Computed values

compound, symmetry, system, theory, result
rhombohedral Sn2O3, R-3, H_i defect, the study of a defect in DD-RSH-CAM (with r²SCAN+rVV10's lattice and size correction), "defect acceptor level above the VBM (DD-RSH-CAM) 2.49 eV; depth of the deepest CTL from the closest band edge (DD-RSH-CAM functional) 1.48 eV; depth of the hydrogen interstitial donor level below the conduction band edge, from DD-RSH-CAM 1.48 eV; H⁺ interstitial formation energy for E_F at the top of the valence band (DD-RSH-CAM, chemical potential set by H2 gas) -0.62 eV"
monoclinic Ag2GeS3, Cc, V_S defect, the study of a defect in DD-RSH-CAM (with r²SCAN+rVV10's lattice and size correction), defect acceptor level above the VBM (DD-RSH-CAM) 2.41 eV; depth of the deepest anion vacancy level from the nearest band edge (DD-RSH-CAM) 0.16 eV
monoclinic PbSnP4N8, Pc, Si_P defect, the study of a defect in DD-RSH-CAM (with r²SCAN+rVV10's lattice and size correction), defect acceptor level above the VBM (DD-RSH-CAM) 0.50 eV; depth of the deepest CTL from the closest band edge (DD-RSH-CAM functional) 0.50 eV